Simulation summary

| formula | space group | system | theory | remark | E$_{vac}$ − E$_{CBM}$ [eV] | measured |
|---|---|---|---|---|---|---|
| Cs$_2$TeO$_2$F$_4$(010) surface | C2/m | film 6.3 angstroms in thickness | HSE12s | - | 1.60 | - |
| K$_2$PdF$_3$Br(010) surface | Amm2 | film 19.8 angstroms in thickness | GGA-PBEsol | - | 3.85 | - |
| A-type yttrium(III) oxide(10$\bar{1}$1) surface | P$\bar{3}$m1 | film 5.5 angstroms in thickness | GGA-PBEsol | - | 1.58 | Y2O3 (Ia-3): electron affinity 1.84 eV |
| Tl2Se3 | C2/c | (010) surface, 9.4 Å film | HSE06 | - | 3.78 | - |
| ZrP$_2$O$_6$F$_2$ | P$\bar{3}$m1 | two-dimensional structure, 2 monolayers | OFR2 | - | 3.43 | - |
| Y$_2$NiZnO$_6$(11$\bar{2}$0) surface | R$\bar{3}$ | film 8.1 angstroms in thickness | HISS | - | 5.43 | - |
| BiSbTe$_3$ | R3m | two-dimensional structure, 3 monolayers | r2SCAN+D3(BJ) | doubtful | 4.44 | - |
| HfZrSnSe$_6$ | R3 | two-dimensional structure, 2 monolayers | r2SCAN+D3(BJ) | - | 5.70 | - |
| HfZr3S8 | - | Te substituting for S (next to 3 Zr) in a sheet, 1 in 24 | HSE06 | - | 5.08 | - |
| Hg$_2$SSe(110) surface | I$\bar{4}$2d | film 6.4 angstroms in thickness | HSE06 | - | 4.38 | - |
| IrSiTe(010) surface | P2$_1$/c | film 9.4 angstroms in thickness | LDA | - | 5.04 | - |
| Cu$_2$CdGeS$_3$Se(010) surface | Cm | film 3.9 angstroms in thickness | GGA-PBEsol | - | 4.15 | - |
| Hg$_2$Zn$_2$SeTe$_3$(11$\bar{2}$0) surface | P3m1 | film 8.7 angstroms in thickness | HSEsol | - | 4.01 | - |
| HMnCl$_3$ | P$\bar{1}$ | two-dimensional structure, 2 monolayers | r²SCAN | not the ground state | 3.62 | - |
| Ga$_5$PAs$_4$(100) surface | I$\bar{4}$m2 | film 6.0 angstroms in thickness | r2SCAN+D3(BJ) | - | 4.79 | - |
| BiGaO3 | Pcca | (001) surface, 14.9 Å film | r²SCAN | - | 2.55 | - |